r²SCAN predicts that the 13 O atoms (those within 4 Å of the defect) at an O vacancy holding one H (charge +1; as H on metal; the missing O was bonded to 1 Ga and 3 Zn; nearest metals Ga at 1.9 Å, Zn at 2.1 Å, Zn at 2.7 Å, Zn at 3.3 Å and Zn at 3.4 Å) in a-InGaZnO4 at a low density of 5.53 g/cm³ (remark: not checked against measurements; a learned potential made the glass; without the cell's charged background, about 0.2 eV higher per unit of positive charge) has an average O 1s XPS binding-energy shift (initial-state approximation, referenced to the same atoms without the defect) of 0.05 eV.